r²SCAN+U gives Li3NiCo2O6 (space group C2/m) an average Bader charge of Li of 0.90 e, an average Bader charge of Ni of 1.42 e, an average Bader charge of Co of 1.48 e and an average Bader charge of O of -1.18 e.
r2SCAN predicts that Al1 Pt1 Sr1 (space group Pbcm, No. 57) has an average Bader charge of Sr of 1.31 e, an average Bader charge of Pt of -2.82 e and an average Bader charge of Al of 1.50 e.
r²SCAN+rVV10 gives Cs1 O4 Se1 Tl1 (space group I-4, No. 82) an average Bader charge of Cs of 0.90 e, an average Bader charge of Tl of 0.83 e, an average Bader charge of Se of 2.92 e and an average Bader charge of O of -1.16 e.
r2SCAN predicts that Cu1 Ni1 Pd2 (space group P4/mmm, No. 123) has an average Bader charge of Ni of 0.32 e, an average Bader charge of Pd of -0.27 e and an average Bader charge of Cu of 0.23 e.
r2SCAN predicts that VCoNiGa (space group I-4m2) has an average Bader charge of V of 1.04 e, an average Bader charge of Co of -0.45 e, an average Bader charge of Ni of -0.64 e and an average Bader charge of Ga of 0.06 e.
r2SCAN gives Mn1 Pt7 Sb2 (space group I4/mmm, No. 139) an average Bader charge of Mn of 1.14 e, an average Bader charge of Pt of -0.44 e and an average Bader charge of Sb of 0.98 e.
r2SCAN gives Ca4 Sc1 Se8 Y3 (space group R-3m, No. 166) an average Bader charge of Ca of 1.43 e, an average Bader charge of Y of 1.77 e, an average Bader charge of Sc of 1.61 e and an average Bader charge of Se of -1.58 e.
r2SCAN predicts that Ir5 Ru1 (space group Cmmm, No. 65) has an average Bader charge of Ru of 0.38 e and an average Bader charge of Ir of -0.08 e.
r2SCAN predicts that Ag5 La2 Mg5 (space group Pmmm, No. 47) has an average Bader charge of La of 1.35 e, an average Bader charge of Mg of 1.20 e and an average Bader charge of Ag of -1.74 e.
r2SCAN predicts that Ga1 Ge1 Pt2 (space group P21/m, No. 11) has an average Bader charge of Pt of -0.73 e, an average Bader charge of Ga of 0.79 e and an average Bader charge of Ge of 0.67 e.
r²SCAN+rVV10 gives LiSrBrCl2 (space group P21/m) an average Bader charge of Li of 0.91 e, an average Bader charge of Sr of 1.62 e, an average Bader charge of Br of -0.82 e and an average Bader charge of Cl of -0.86 e.
r²SCAN+rVV10 predicts that Cl8 Cs6 Mg1 (space group Fm-3m, No. 225) has an average Bader charge of Cs of 0.86 e, an average Bader charge of Mg of 1.75 e and an average Bader charge of Cl of -0.86 e.